First-principles data

| Formula | Space group | Method | Result |
|---|---|---|---|
| hexagonal Sc-Cr-Al compound Sc₂CrAl₃ | No. 194 | r2SCAN meta-GGA | 3d-projected electron count per Sc site in the occupied bands 1.8; scandium 3d band centre (filled states only, Fermi level at zero) -1.49 eV; 3d-projected electron count per Cr site in the occupied bands 5.0; chromium 3d band centre (filled states only, Fermi level at zero) -2.03 eV; 3p-projected electron count per Al site in the occupied bands 2.5; aluminum 3p band centre (filled states only, Fermi level at zero) -2.95 eV |
| monoclinic GdAtCl₂ | No. 12 | r2SCAN+rVV10 | 5d-projected electron count per Gd site in the occupied bands 1.7; 4f-projected electron count per Gd site in the occupied bands 7.1; gadolinium 4f band centre (filled states only, valence band top at zero) -4.43 eV; 6p-projected electron count per At site in the occupied bands 5.2; astatine 6p band centre (filled states only, valence band top at zero) -0.79 eV; 3p-projected electron count per Cl site in the occupied bands 5.4 |
| Ag4OF3 | C2/m | r2SCAN meta-GGA | 4d-projected electron count per Ag site in the occupied bands 9.8; silver 4d band centre (filled states only, Fermi level at zero) -2.30 eV; 2p-projected electron count per O site in the occupied bands 5.0; oxygen 2p band centre (filled states only, Fermi level at zero) -3.06 eV; 2p-projected electron count per F site in the occupied bands 5.7; fluorine 2p band centre (filled states only, Fermi level at zero) -4.53 eV |
| Ba2MnPd3Sb4 | P-4m2 | r2SCAN+rVV10 | 5s-projected electron count per Sb site in the occupied bands 1.7; antimony 5s band centre (filled states only, Fermi level at zero) -9.46 eV; 5p-projected electron count per Sb site in the occupied bands 3.9; antimony 5p band centre (filled states only, Fermi level at zero) -2.98 eV |
| tetragonal Sc-Mg-In compound Sc₃MgIn₄ | No. 139 | r2SCAN meta-GGA | 3d-projected electron count per Sc site in the occupied bands 1.9; scandium 3d band centre (filled states only, Fermi level at zero) -1.38 eV; 5s-projected electron count per In site in the occupied bands 1.2; indium 5s band centre (filled states only, Fermi level at zero) -5.81 eV; 5p-projected electron count per In site in the occupied bands 2.5; indium 5p band centre (filled states only, Fermi level at zero) -2.61 eV |
| monoclinic thallium barium neptunium telluride Tl₃Ba₂NpTe₆ | No. 12 | r2SCAN+rVV10 | 5f-projected electron count per Np site in the occupied bands 4.0; neptunium 5f band centre (filled states only, Fermi level at zero) -0.93 eV; 5s-projected electron count per Te site in the occupied bands 1.7; tellurium 5s band centre (filled states only, Fermi level at zero) -9.98 eV; 5p-projected electron count per Te site in the occupied bands 4.6; tellurium 5p band centre (filled states only, Fermi level at zero) -1.45 eV |
| tetragonal Ba-Ag-Sn compound BaAg₂Sn₂ | No. 129 | r2SCAN meta-GGA | 5p-projected electron count per Ba site in the occupied bands 6.0; barium 5p band centre (filled states only, Fermi level at zero) -13.65 eV; 4d-projected electron count per Ag site in the occupied bands 9.8; silver 4d band centre (filled states only, Fermi level at zero) -4.98 eV; 5s-projected electron count per Sn site in the occupied bands 1.7; tin 5s band centre (filled states only, Fermi level at zero) -7.14 eV |
| NH4MgPO4·6H2O | Pmn21 | r2SCAN+rVV10 | 2p-projected electron count per N site in the occupied bands 4.2; nitrogen 2p band centre (filled states only, valence band top at zero) -7.01 eV; 1s-projected electron count per H site in the occupied bands 0.4; hydrogen 1s band centre (filled states only, valence band top at zero) -6.82 eV; 3p-projected electron count per P site in the occupied bands 1.1; phosphorus 3p band centre (filled states only, valence band top at zero) -4.26 eV |
| tetragonal barium zinc germanide BaZn₄Ge₃ | No. 123 | r2SCAN meta-GGA | 4p-projected electron count per Ge site in the occupied bands 3.9; germanium 4p band centre (filled states only, Fermi level at zero) -3.01 eV |
| orthorhombic Sc-Cu-Sn compound ScCuSn₂ | No. 63 | r2SCAN meta-GGA | 5p-projected electron count per Sn site in the occupied bands 3.0; tin 5p band centre (filled states only, Fermi level at zero) -3.48 eV |
| monoclinic C₁₀H₁₀AuClN₂S₂ | No. 15 | r2SCAN+rVV10 | 2p-projected electron count per N site in the occupied bands 3.1; nitrogen 2p band centre (filled states only, valence band top at zero) -6.73 eV; 1s-projected electron count per H site in the occupied bands 0.6; hydrogen 1s band centre (filled states only, valence band top at zero) -6.83 eV; 5d-projected electron count per Au site in the occupied bands 9.6; gold 5d band centre (filled states only, valence band top at zero) -2.62 eV |
| tetragonal Y-Fe-Ga compound YFeGa₅ | No. 123 | r2SCAN meta-GGA | 4p-projected electron count per Ga site in the occupied bands 2.0; gallium 4p band centre (filled states only, Fermi level at zero) -3.54 eV |